Relaxed structures from a DFT study of the gas-phase protolysis SiBr4 + (CH3)3CNH2 → SiBr3NHC(CH3)3 + HBr

They can include metastable forms and fragments. Learned potentials proposed many of the starting structures.

A free molecule (3 Br, 4 C, 10 H, 1 N and 1 Si atoms, singlet), relaxed in ωB97X-D3(BJ):
19
pbc="F F F"
C 1.353 -0.889 -0.681
H 0.748 -1.446 -1.413
H 2.201 -0.425 -1.209
H 1.757 -1.609 0.048
C 0.5 0.174 0.026
C 1.349 0.939 1.048
H 1.762 0.253 1.806
H 2.194 1.442 0.553
H 0.741 1.698 1.564
C -0.081 1.152 -0.998
H 0.736 1.635 -1.555
H -0.675 1.935 -0.504
H -0.722 0.638 -1.731
N -0.598 -0.486 0.762
H -0.285 -0.978 1.588
Si -2.172 -0.853 0.303
Br -3.503 0.891 0.141
Br -2.341 -1.907 -1.627
Br -2.965 -2.166 1.877
